DFT results

| Formula | System | Functional | Remark | Result |
|---|---|---|---|---|
| Al(CH2CHCH2)I on Al/Rh-terminated RhAl(110) | - | RPBE//rev-vdW-DF2 | the same calculation in rev-vdW-DF2 missed its lab check | formation energy (against Al(s), CH4(g), HI(g) and H2(g)) 1.49 eV |
| TaNI2 adsorbate on an ε-TaN(10-11) slab with N termination | - | optB88-vdW//rev-vdW-DF2 | the same calculation in rev-vdW-DF2 missed its lab check; some starts fell apart, so it may be short-lived | formation energy (against Ta(s), HI(g), NH3(g) and H2(g)) -5.88 eV |
| O-precovered Ru(0001) (3.9 O per nm²) with adsorbed CHOH | A = 1.02 nm² | r2SCAN+rVV10//rev-vdW-DF2 | the same calculation in rev-vdW-DF2 missed its lab check on clean surfaces | formation energy (against CH4(g), H2O(g) and H2(g)) 1.18 eV |
| H(ads) on CoSi(100) with Co/Si termination and 8.5 Cl(ads) per nm² already present | A = 1.17 nm² | rev-vdW-DF2 | this method missed its lab check on clean surfaces; the surface itself rearranges | formation energy (against H2(g)) -0.09 eV; change in adsorption energy from the clean surface (positive if weaker) 0.13 eV |
| F_i in a-Ga-Zn-O (Ga:Zn = 1:5) | fluoride site in the -1 state, F bound to 2 Zn (1.98, 2.05 Å), EF at the CB edge, ref. ½F2 | HISS | a learned potential made the glass; not checked against measurements; one site in one model | formation energy (charge -1) -4.22 eV |
| IrF adsorbed on Si-terminated IrSi(011) (axes b < a < c) | - | rev-vdW-DF2 | this method missed its lab check | formation energy (against Ir(s), HF(g) and H2(g)) 0.63 eV |
| interstitial O in amorphous InGaZnO4 of low density (4.75 g/cm³) | at a site where it rests at charge 0 as a peroxide ion, with O bonded to Ga at 1.90 Å, Ga at 1.95 Å, and O bonded to Zn at 2.07 Å, In at 2.33 Å, Fermi level at the conduction band minimum, against ½O2 | DD-PBE0 | a learned potential made the glass; not checked against measurements, and a related check on crystals missed; one site in one model | formation energy (charge 0) 1.00 eV; formation energy (charge -2) -2.39 eV |
| interstitial F in amorphous In-Ga-Zn oxide (In:Ga:Zn = 2:3:1) | at a site where it rests at charge -1 as a fluoride ion, with F bonded to Ga at 1.88 Å, Zn at 1.97 Å, Fermi level at the conduction band minimum, against ½F2 | hybrid DFT (HSE06) | a learned potential made the glass; not checked against measurements; one site in one model; includes a lasting rearrangement of the glass | formation energy (charge -1) -2.50 eV |